Calculated properties

| compound | symmetry | system | theory | remark | result |
|---|---|---|---|---|---|
| CaMg3Rh4N4 | I-42m | - | PET-MAD-S 1.6 (machine-learned potential) | - | energy of formation -0.46 eV per atom |
| As1 Cd2 O6 Y1 | R3 | - | SevenNet-0 (machine-learned potential) | - | bulk modulus 139 GPa |
| In1 La2 N1 Sr1 | P4/mmm | - | PET-OMat-S (machine-learned potential) | - | elastic constant C44 36.49 GPa; Poisson's ratio (Hill average) 0.226; longitudinal speed of sound in a polycrystal 4.136 km/s; transverse speed of sound in a polycrystal 2.460 km/s; elastic Debye temperature 267.5 K |
| Ga3 O6 Sc1 | R-3 | - | DFT-LDA | doubtful: it includes the strain energy of another functional's geometry | energy of formation -2.45 eV per atom |
| In1 O6 Sc3 | P-3m1 | - | SevenNet-l3i5 (machine-learned potential) | - | shear modulus (Hill average) 57.53 GPa; Young's modulus (Hill average) 152.9 GPa; elastic constant C11 238.6 GPa; elastic constant C12 147.7 GPa; elastic constant C13 90.63 GPa; elastic constant C33 216.6 GPa |
| ordered GaP0.25Sb0.75 | P3m1 | - | DFT-LDA | - | density of states within about 0.2 eV of the Fermi level 0.054 states/eV per atom |
| NbW3TiC5 | P3m1 | - | WC | - | density of states within about 0.2 eV of the Fermi level 0.505 states/eV per atom; largest spin moment on one atom 0.000 μB; spin polarisation near the Fermi level 15.56 % |
| Mo1 Se6 Sn1 Ta1 | P3m1 | - | r2SCAN+rVV10 | - | energy of formation -0.54 eV per atom |
| Al1 As1 Ga1 N1 | Cc | - | GW (G₀W₀@HSE06) | - | calculated smallest direct gap 2.300 eV |
| C1 Ge6 Si1 | R3m | - | MACE-MPA-0 (machine-learned potential) | - | volume 20.2 Å³ per atom |
| As1 Cl1 Mg4 Se2 | I4/mmm | - | PBE0 | - | volume 20.7 Å³ per atom |
| In3 Sb1 Te6 Y2 | Cm | - | DFT-LDA | doubtful: the gap is so narrow that the bands may be inverted | mean electron mass 0.34 electron masses |
| MgCdHg3S5 | R3m | - | PET-MAD-S 1.6 (machine-learned potential) | - | lowest optical phonon at the zone centre (negative if imaginary) 18.65 cm⁻¹ |
| Ba3 Nb2 O9 Sr1 | P-3m1 | +2.4% biaxial strain in the (0001) plane | PET-OMat-S+D3(BJ) (machine-learned potential) | - | energy relative to the unstrained cell 9.665 meV/atom; mean in-plane stress, positive in tension 4.036 GPa |
| Ba2SrRuO6 | I4/m | - | HISS | not the ground state | largest spin moment on one atom 1.233 μB |
| CuIn4P4Se | R3m | - | rMS-RPBEl | doubtful: it includes the strain energy of another functional's geometry | energy of formation -0.14 eV per atom |